{"formula": "K2NiCoF6", "sg": "P4/mmm, tetragonal", "xc": "r2SCAN+U", "degree of spin polarisation of a current flowing in the best direction [%]": 0.0, "max. AM spin splitting [eV]": 0.00, "average altermagnetic (AM) splitting of opposite-spin bands [eV]": 0.000}